First-principles data

| Compound | Method | Result |
|---|---|---|
| gas-phase reaction SnCl2 + PH3 → Sn(PH2)Cl + HCl | ωB97X-D3(BJ) | Sn-Cl distance (reacting bond in the first reactant) 2.35 Å; Sn-Cl Mayer bond order (reacting bond in the first reactant) 1.01; Hirshfeld charge on the Sn in the first reactant 0.49 e; H-P distance (reacting bond in the second reactant) 1.42 Å; H-P Mayer bond order (reacting bond in the second reactant) 0.98 |
| gas-phase ligand exchange between SnCl2 and SiH2I2 to form SnClI and SiH2ClI | ωB97X-D3(BJ) | Sn-Cl distance (reacting bond in the first reactant) 2.35 Å; Sn-Cl Mayer bond order (reacting bond in the first reactant) 1.01; Hirshfeld charge on the Sn in the first reactant 0.49 e; Si-I distance (reacting bond in the second reactant) 2.41 Å; Si-I Mayer bond order (reacting bond in the second reactant) 1.18; Hirshfeld charge on the Si in the second reactant 0.24 e |
| the gas-phase protolysis SnClF + HF → SnF2 + HCl | ωB97X-D3(BJ) | Sn-Cl distance (reacting bond in the first reactant) 2.35 Å; Sn-Cl Mayer bond order (reacting bond in the first reactant) 1.01; Hirshfeld charge on the Sn in the first reactant 0.57 e; H-F distance (reacting bond in the second reactant) 0.93 Å; H-F Mayer bond order (reacting bond in the second reactant) 0.97 |
| the gas-phase ligand exchange SnH2Cl2 + AlH3 → SnH3Cl + AlH2Cl | ωB97X-D3(BJ) | Sn-Cl distance (reacting bond in the first reactant) 2.31 Å; Sn-Cl Mayer bond order (reacting bond in the first reactant) 0.98; Hirshfeld charge on the Sn in the first reactant 0.52 e; Al-H distance (reacting bond in the second reactant) 1.59 Å; Al-H Mayer bond order (reacting bond in the second reactant) 0.95; Hirshfeld charge on the Al in the second reactant 0.49 e |